Calculations on an O atom (neighbours In at 2.09 Å (which has 5 O), In at 2.11 Å (5 O), Ga at 2.14 Å (5 O), In at 2.19 Å (6 O); 3.52 Å from the defect) at interstitial H (charge -1; as H on metal; nearest metals In at 1.9 Å, In at 2.0 Å, Zn at 2.5 Å, Ga at 2.7 Å and Zn at 3.1 Å) in amorphous oxide with a metal composition of In:Ga:Zn = 2:2:1 with LAK on r2SCAN geometries (remark: such values missed their lab check; a learned potential made the glass; usually not the lowest form at this charge; includes a lasting rearrangement of the glass) yield a quadrupole coupling C_Q of ¹⁷O of -1.23 MHz and a field-gradient asymmetry η of 0.69.
Calculations on an O atom (bonded to 1 In and 3 Zn; 2.69 Å from the defect) at an O vacancy holding one H (charge +1; as H on metal; the missing O was bonded to 1 In, 1 Ga and 1 Zn; nearest metals Ga at 1.6 Å, Zn at 2.1 Å, In at 2.5 Å, Zn at 3.0 Å and In at 3.6 Å) in amorphous InGaZnO4 of low density (5.24 g/cm³) with LAK on r2SCAN geometries (remark: such values missed their lab check; a learned potential made the glass) yield a quadrupole coupling C_Q of ¹⁷O of 2.56 MHz.